First-principles data

Ni2CuZn3 (space group P4/mmm), (110)-plane biaxial strain: +1% by DFT-PBEsol -> density of states N(E) averaged over approximately EF ± 0.2 eV 0.355 states/eV per atom, elastic strain energy 1.531 meV/atom, average in-plane stress (σxx + σyy)/2 (tensile > 0) 2.008 GPa
CaGe2 (space group I4/mmm) by DFT-PBE -> density of states N(E) averaged over approximately EF ± 0.2 eV 0.413 states/eV per atom, average vF 9.035 10⁵ m/s